With PBEsol on rescaled r2SCAN geometries, we obtain for an added oxygen atom in amorphous Ta50C25N25 (single cell, lowest-energy site, Ta neighbors at 1.98, 1.99 and 2.17 Å, no ZPE) (remark: not checked against measurements; a learned potential made the glass) an incorporation energy per atom at the most stable site (triplet O2 gas reference) of -4.02 eV. With PBEsol on rescaled r2SCAN geometries, we obtain for an added oxygen atom in amorphous Ta36Si14N50 (in one cell, at the most stable site, with nearby atoms Ta 2.10, Ta 2.12, Ta 2.13, N 2.36, Ta 2.42 Å away, without zero-point energy) (remark: not checked against measurements; the glass itself settled at a site, which makes this unsure; a cell of the glass isn't fully settled; a learned potential made the glass) an incorporation energy per atom at the most stable site (triplet O2 gas reference) of -3.90 eV. With DFT-r2SCAN, we obtain for an added hydrogen atom in amorphous Ti35Si22N43 (averaged over structural models, ZPE neglected) (remark: not checked against measurements; a learned potential made the glass) a dissolution energy per atom from gaseous H2 at the most stable site of -0.38 eV. With RPBE on rescaled r2SCAN geometries, we obtain for an added oxygen atom in amorphous TiN (one simulated sample, most stable site, local environment of Ti at 1.95, 1.99, 2.02 and 2.05 Å, neglecting zero-point motion) (remark: not checked against measurements; a learned potential made the glass) an incorporation energy per atom at the most stable site (triplet O2 gas reference) of -3.97 eV. Calculations on an added oxygen atom in amorphous Ru70Ta30 (in one cell, at the most stable site, with nearby atoms Ta 2.10, Ta 2.16, Ta 2.16, Ta 2.18, Ru 2.28 Å away, without zero-point energy) with RPBE on rescaled r2SCAN geometries (remark: not checked against measurements; a most stable site has a host atom moved to another place, and a lower one may have been missed; a learned potential made the glass) yield an incorporation energy per atom at the most stable site (triplet O2 gas reference) of -2.21 eV. With PBEsol on rescaled r2SCAN geometries, we obtain for an added oxygen atom in amorphous TiSi (averaged over structural models, ZPE neglected) (remark: not checked against measurements; a site's energy may be too low, if the glass itself settled; a most stable site has a host atom moved to another place, and a lower one may have been missed; a learned potential made the glass) an incorporation energy per atom at the most stable site (triplet O2 gas reference) of -3.93 eV. Calculations on an added oxygen atom in amorphous Ti35Al15N50 (in one cell, at the most stable site, with nearby atoms Al 1.78, Ti 1.95, Ti 2.37, Ti 2.45 Å away, without zero-point energy) with DFT-r2SCAN (remark: not checked against measurements; a most stable site has a host atom moved to another place, and a lower one may have been missed; a learned potential made the glass) yield an incorporation energy per atom at the most stable site (triplet O2 gas reference) of -4.77 eV. Calculations on an added hydrogen atom in amorphous Ta2N (single cell, lowest-energy site, Ta neighbors at 1.98, 2.00 and 2.00 Å, no ZPE) with RPBE on rescaled r2SCAN geometries (remark: not checked against measurements; a learned potential made the glass) yield a dissolution energy per atom from gaseous H2 at the most stable site of -0.49 eV.